DFT results

When AgN2SiTi4 (P-6m2) is calculated with PET-OMat-S (machine-learned potential), the elastic constant C44 is 61.48 GPa, the Poisson's ratio (Hill average) is 0.293, the longitudinal speed of sound in a polycrystal is 6.598 km/s, the transverse speed of sound in a polycrystal is 3.571 km/s and the elastic Debye temperature is 503.5 K.
When GaNaSe2 (R-3m) is calculated with PET-OMAD-S (machine-learned potential), the elastic constant C44 is 23.70 GPa, the Poisson's ratio (Hill average) is 0.275, the longitudinal speed of sound in a polycrystal is 4.015 km/s, the transverse speed of sound in a polycrystal is 2.237 km/s and the elastic Debye temperature is 267.0 K.
We ran SevenNet-0 (machine-learned potential) on Ga3PdSr2 (P-6m2) and found that its elastic constant C44 is 10.02 GPa, its Poisson's ratio (Hill average) is 0.376, its longitudinal speed of sound in a polycrystal is 3.143 km/s, its transverse speed of sound in a polycrystal is 1.403 km/s and its elastic Debye temperature is 159.7 K.
We ran MACE-MPA-0 (machine-learned potential) on C2Nb2Zr (R-3m) and found that its elastic constant C44 is 88.45 GPa, its Poisson's ratio (Hill average) is 0.298, its longitudinal speed of sound in a polycrystal is 7.342 km/s, its transverse speed of sound in a polycrystal is 3.938 km/s and its elastic Debye temperature is 547.9 K.
When GeMg3Se4 (I-42m) is calculated with PBEsol, the elastic constant C44 is -0.72 GPa.
When ordered In0.2Ga0.8As (I-4) is calculated with PET-OMAD-S (machine-learned potential), the elastic constant C44 is 43.77 GPa, the Poisson's ratio (Hill average) is 0.270, the Vickers hardness (empirical estimate) is 5.001 GPa, the longitudinal speed of sound in a polycrystal is 4.418 km/s, the transverse speed of sound in a polycrystal is 2.482 km/s and the elastic Debye temperature is 286.1 K.
When GaHRb (R-3m) is calculated with MACE-MPA-0 (machine-learned potential) (remark: doubtful: it relaxed to a cell whose proportions differ from the given one's by over 8%), the elastic constant C44 is 12.36 GPa, the Poisson's ratio (Hill average) is 0.253, the longitudinal speed of sound in a polycrystal is 2.760 km/s, the transverse speed of sound in a polycrystal is 1.588 km/s and the elastic Debye temperature is 180.0 K.
We ran PBEsol on ordered Sn0.6Ge0.2Si0.2 (R3m) and found that its elastic constant C44 is 26.31 GPa, its Poisson's ratio (Hill average) is 0.271, its Vickers hardness (empirical estimate) is 4.260 GPa, its longitudinal speed of sound in a polycrystal is 4.151 km/s, its transverse speed of sound in a polycrystal is 2.328 km/s and its elastic Debye temperature is 250.7 K.
When Nb2W (I4/mmm) is calculated with PET-OMAD-S (machine-learned potential), the elastic constant C44 is 46.85 GPa, the Poisson's ratio (Hill average) is 0.371, the longitudinal speed of sound in a polycrystal is 4.589 km/s, the transverse speed of sound in a polycrystal is 2.075 km/s and the elastic Debye temperature is 271.5 K.
When CuGe3La (I4mm) is calculated with PET-OMat-S (machine-learned potential), the elastic constant C44 is 29.90 GPa, the Poisson's ratio (Hill average) is 0.353, the longitudinal speed of sound in a polycrystal is 3.998 km/s, the transverse speed of sound in a polycrystal is 1.907 km/s and the elastic Debye temperature is 235.2 K.
When RuNiSn4 (R-3m) is calculated with PET-OMat-S (machine-learned potential), the elastic constant C44 is 38.32 GPa, the Poisson's ratio (Hill average) is 0.328, the longitudinal speed of sound in a polycrystal is 3.912 km/s, the transverse speed of sound in a polycrystal is 1.978 km/s and the elastic Debye temperature is 238.3 K.
We ran SevenNet-0 (machine-learned potential) on Ba3Hf2PbO9 (P-3m1) and found that its elastic constant C44 is 83.10 GPa, its Poisson's ratio (Hill average) is 0.254, its longitudinal speed of sound in a polycrystal is 5.453 km/s, its transverse speed of sound in a polycrystal is 3.133 km/s and its elastic Debye temperature is 417.1 K.
We ran SevenNet-0 (machine-learned potential) on Ag2Cu3Sr (P6/mmm) and found that its elastic constant C44 is 24.93 GPa, its Poisson's ratio (Hill average) is 0.340, its longitudinal speed of sound in a polycrystal is 3.803 km/s, its transverse speed of sound in a polycrystal is 1.873 km/s and its elastic Debye temperature is 235.7 K.
When AuCa2N (R-3m) is calculated with MACE-MPA-0 (machine-learned potential), the elastic constant C44 is 29.89 GPa, the Poisson's ratio (Hill average) is 0.293, the longitudinal speed of sound in a polycrystal is 3.943 km/s, the transverse speed of sound in a polycrystal is 2.135 km/s and the elastic Debye temperature is 258.4 K.
We ran PET-OMAD-S (machine-learned potential) on Al3IrMo3Rh (P3m1) and found that its elastic constant C44 is 66.88 GPa, its Poisson's ratio (Hill average) is 0.330, its longitudinal speed of sound in a polycrystal is 5.814 km/s, its transverse speed of sound in a polycrystal is 2.927 km/s and its elastic Debye temperature is 392.8 K.
When InMgPt (F-43m) is calculated with LDA, the elastic constant C44 is 24.02 GPa, the Poisson's ratio (Hill average) is 0.385, the longitudinal speed of sound in a polycrystal is 3.815 km/s, the transverse speed of sound in a polycrystal is 1.651 km/s and the elastic Debye temperature is 204.2 K.
When BaInOSr2 (P4/mmm) is calculated with SevenNet-0 (machine-learned potential), the elastic constant C44 is 21.86 GPa, the Poisson's ratio (Hill average) is 0.302, the longitudinal speed of sound in a polycrystal is 3.908 km/s, the transverse speed of sound in a polycrystal is 2.079 km/s and the elastic Debye temperature is 222.2 K.
We ran PBEsol on CrCu3Te4 (P-43m) and found that its elastic constant C44 is 17.04 GPa, its highest zone-centre vibration of the computed cell is 268.5 cm⁻¹, its largest spin moment on one atom is 1.540 μB, its Poisson's ratio (Hill average) is 0.274, its longitudinal speed of sound in a polycrystal is 2.813 km/s and its transverse speed of sound in a polycrystal is 1.569 km/s.
When NaAg2BiBr6 (R3) is calculated with PBEsol, the elastic constant C44 is 6.34 GPa, the Poisson's ratio (Hill average) is 0.404, the longitudinal speed of sound in a polycrystal is 2.606 km/s, the transverse speed of sound in a polycrystal is 1.044 km/s and the elastic Debye temperature is 114.5 K.
When In5Al2AsSb6 (R3m) is calculated with PET-OMAD-S (machine-learned potential), the elastic constant C44 is 20.52 GPa, the Poisson's ratio (Hill average) is 0.287, the Vickers hardness (empirical estimate) is 3.434 GPa, the longitudinal speed of sound in a polycrystal is 3.788 km/s, the transverse speed of sound in a polycrystal is 2.069 km/s and the elastic Debye temperature is 216.4 K.
We ran PBEsol on MgSbSr (I4/mmm) and found that its elastic constant C44 is 22.95 GPa, its Poisson's ratio (Hill average) is 0.222, its longitudinal speed of sound in a polycrystal is 4.184 km/s, its transverse speed of sound in a polycrystal is 2.502 km/s and its elastic Debye temperature is 269.0 K.
When Al3GaLa (I4mm) is calculated with PET-MAD-S 1.6 (machine-learned potential), the elastic constant C44 is 40.70 GPa, the Poisson's ratio (Hill average) is 0.286, the longitudinal speed of sound in a polycrystal is 5.252 km/s, the transverse speed of sound in a polycrystal is 2.876 km/s and the elastic Debye temperature is 349.1 K.
We ran PBEsol on Rb6OTe2 (P-3m1) and found that its elastic constant C44 is 8.41 GPa, its highest zone-centre vibration of the computed cell is 258.0 cm⁻¹, its Poisson's ratio (Hill average) is 0.253, its longitudinal speed of sound in a polycrystal is 2.653 km/s, its transverse speed of sound in a polycrystal is 1.526 km/s and its elastic Debye temperature is 152.8 K.
When AgAl2Cu (I-4m2) is calculated with PET-OMat-S (machine-learned potential), the elastic constant C44 is 7.59 GPa, the Poisson's ratio (Hill average) is 0.424, the longitudinal speed of sound in a polycrystal is 4.172 km/s, the transverse speed of sound in a polycrystal is 1.512 km/s and the elastic Debye temperature is 206.3 K.